1. MgLaCuP2 (P3m1): PET-MAD-S 1.6+D3(BJ) (machine-learned potential) elastic constant C44 41.71 GPa, Poisson's ratio (Hill average) 0.262, longitudinal speed of sound in a polycrystal 5.399 km/s, transverse speed of sound in a polycrystal 3.068 km/s, elastic Debye temperature 372.5 K
2. Sn3Se4Te2 (P3m1): r²SCAN+D3(BJ)-ATM+SOC volume 28.6 Å³ per atom
3. LaGeAl (P6_3/mmc): GGA-PBEsol density 5.779 g/cm³, mean distance to the nearest neighbour 2.739 Å, lattice constant a 4.272 Å, lattice constant c 8.672 Å, mean distance from the Ge site to its 3 nearest neighbours 2.467 Å
4. Co2PtAl3 (P4/mmm): GGA-PBEsol (remark: without LO-TO splitting) highest zone-center phonon frequency 386 cm⁻¹